tetragonal WSi$_{2}$C$_{3}$(100) surface (I$\bar{4}$m2, #119), 7.8 Å thick / DFT (LDA) / work function Φ: 5.18 eV
orthorhombic ordered Rb$_{0.5}$Na$_{2.5}$As (Immm, #71) / vdW-DF-cx / calculated energy band gap: 0.00 eV
tetragonal nickel tantalate(100) surface (P4$_{2}$/mnm, #136), 7.1 Å thick / DFT (PBEsol) / valence band maximum below the vacuum level: 6.80 eV
rhombohedral Ti$_{4}$Co$_{7}$Ge$_{3}$Si$_{3}$ (R3m, #160), $\mathrm{Au_{Co}}$ defect (12-fold site), 1/14 substitution / r2SCAN+rVV10 / density of states within about 0.4 eV of the Fermi energy: 0.803 states/eV per atom
orthorhombic Sn$_{2}$Pb$_{2}$GeSTe$_{4}$ (Imm2, #44) / DFT (r2SCAN) / ⟨d$_{NN}$⟩ for Pb: 3.066 Å
Ti$_{2}$Co, (001)-cut slab, approximately 10 Å thick, {100} in cubic notation / PBEsol+SOC / work function Φ: 4.19 eV
Ba2Sr4Bi3O2 (I4/mmm) / DFT (r2SCAN) / density of states within about 0.4 eV of the Fermi energy: 0.567 states/eV per atom
MgAgZn2 (I4/mmm) / DFT (PBEsol) / density of states within about 0.4 eV of the Fermi energy: 0.262 states/eV per atom